Computed values

monoclinic Sc6CS2 (P21/c, No. 14)
functional: r2SCAN
NN Sc–C separation: 2.25 Å
NN Sc–S separation: 2.55 Å

monoclinic V5W5Si6 (Cm, No. 8)
functional: r2SCAN
DOS at the Fermi level (SOC included): 0.63 per eV per atom
E_coh (SOC): 5.96 eV atom⁻¹

hexagonal YCrC2 (P63/mmc, No. 194)
functional: r2SCAN
principal EFG component V_zz at the Y site: -3.24 ×10²¹ V/m²
η of the EFG at Y: 0.00
principal EFG component V_zz at the Cr site: -5.16 ×10²¹ V/m²
η of the EFG at Cr: 0.25
magnitude of the Cr quadrupole coupling constant: 18.7 MHz
highest Cr NQR frequency: 9.44 MHz

RuIr4 (I4/m)
functional: r2SCAN
formation enthalpy: -0.03 eV atom⁻¹